PBEsol+D3 gives wurtzite magnesium oxide in P6₃mc (at a pressure of 3 GPa) a harmonic mean of the directional hole effective masses of 0.843 m_0.
PBEsol predicts that Al₃AsSb₂ in P3m1 (under biaxial strain of -1% in the (101̄0) plane) has a harmonic mean of the directional hole effective masses of 0.183 m_0, an elastic strain energy of 2.019 meV/atom and an avg. in-plane stress (+ = tension) of -1.171 GPa.
PBE+D3(BJ) predicts that Cd₂ZnCl₆ in P3̄m1 (+3% strain applied along the [112̄0] axis) (remark: doubtful) has a harmonic mean of the directional hole effective masses of 1.399 m_0.
PBEsol predicts that magnesite (magnesium carbonate) in R3̄c has a harmonic mean of the directional hole effective masses of 3.214 m_0.
LDA predicts that BeHg₃Zn₂S₆ in Cm has a harmonic mean of the directional hole effective masses of 0.175 m_0.
PBE gives BaAg₂ZrTe₄ in Cmm2 a harmonic mean of the directional hole effective masses of 0.573 m_0.
PBE predicts that HfO₂ (hafnium oxide) in C2/m (under biaxial strain of +0.8% in the (100) plane) has a harmonic mean of the directional hole effective masses of 4.929 m_0, an elastic strain energy of 1.423 meV/atom and an avg. in-plane stress (+ = tension) of 2.103 GPa.
PBE predicts that α-ferric oxide (under biaxial strain of +3% in the (0001) plane) (remark: doubtful: the run may have ended in a false, metastable or unconverged electronic or spin state) has a harmonic mean of the directional hole effective masses of 1.175 m_0 and a maximum site-projected spin moment of 3.667 μB. Experimentally, unstrained Fe2O3 (α, corundum, R-3c) has an ordered moment of 5 μB (for Fe, approximate, neutron diffraction).
LDA gives KSn2Cl5 in I4/mcm (at 1 GPa) a harmonic mean of the directional hole effective masses of 1.058 m_0.
PBE+U predicts that ordered PbHf₀.₅Ti₀.₅O₃ in Pmm2 (biaxially strained by +1.6% in the (001) plane, cell otherwise fixed) (remark: doubtful) has a harmonic mean of the directional hole effective masses of 0.611 m_0.
r2SCAN predicts that ordered WS₁.₂₅Se₀.₇₅ in Pm (biaxially strained by +1% in the (001) plane, cell otherwise fixed) has a harmonic mean of the directional hole effective masses of 0.642 m_0.
PW91 gives KCuAgI₃ in Pmm2 a harmonic mean of the directional hole effective masses of 0.740 m_0.
rev-vdW-DF2 predicts that AuBiF₄ in Cmmm (remark: doubtful) has a harmonic mean of the directional hole effective masses of 2.758 m_0.
PBE gives AsSi₂TaO₈ in I4̄m2 a harmonic mean of the directional hole effective masses of 0.559 m_0.
vdW-DF-C09 gives anti-PbCl2-type rubidium sulfide a harmonic mean of the directional hole effective masses of 1.610 m_0.
PBE predicts that Sc3InN4 in P-43m (+1% biaxial strain in the (111) plane) (remark: doubtful) has a harmonic mean of the directional hole effective masses of 3.823 m_0.